First-principles data

At the HSE06 hybrid DFT level, rhombohedral AcGaF₆ [R3̄m] shows a calculated smallest direct gap of 8.557 eV and a directional harmonic mean hole mass ⟨1/mh*⟩⁻¹ of 2.544 m_0.

According to vdW-DF-cx, the (010) surface of Ga2AlP3 [Cc] (5.8 Å film) has an ionisation energy of 5.56 eV.

At the HISS level, a thin film exposing the (100) face of Ti₂Al₃ (slab thickness ca. 8 Å, Miller indices {110} in the underlying cubic lattice, Si substitution at the outermost Al positions) shows an electronic density of states near the Fermi level (within about 0.2 eV) of 0.469 states/eV per atom.

According to r2SCAN+SOC, cubic NbWMo₂ [F4̄3m] has a cell volume per atom of 16.2 A^3/atom.

According to r2SCAN+D3(BJ), 1T'-tungsten(IV) telluride [P2₁/m] has an electronic density of states near the Fermi level (within about 0.4 eV) of 0.223 states/eV per atom.

At the DFT-LDA level, tetragonal Ta₃W₄Cr(110) [P4/mmm] (film thickness 11.1 Å) (remark: doubtful: it includes the strain energy of another functional's geometry) shows an E_surf of 3.48 J m⁻².

According to HSE06 hybrid DFT, monoclinic Cs₅H₄Br(100) [C2/m] (film thickness 13.2 Å) has an electron affinity (EA) of 0.59 eV.

According to HSE06 hybrid DFT, monoclinic LiVSi₂O₆ [C2/c] has a magnetization M of 0.20 Bohr magnetons per atom.